Calculated properties

RPBE//rev-vdW-DF2 predicts that the dissociation of adsorbed SiH$_{2}$I$_{2}$ into adsorbed SiH$_{2}$I and I on the Si-terminated (111) surface of C54-phase TiSi$_{2}$ with 8.8 preadsorbed Si atoms per nm² (simulation cell of 1.36 nm² in the surface plane) (remark: not checked against measurements) has a reaction energy with each species adsorbed separately of -0.68 eV.

r2SCAN gives Zn on Si's site near the interface of amorphous SiO2 on amorphous InGaZnO4 (0.8 Å into the amorphous SiO2 from interface 2, at a site bonded to 4 O) (remark: one site in one model; includes a wider rearrangement of the stack; involves a charge at which the stack's own anions bond to each other; not converged with the cell's size; the same calculation in HSE06 missed its lab check) an E$_{t}$ − E$_{v}$ (0/-2), a-InGaZnO$_{4}$ of 0.81 eV.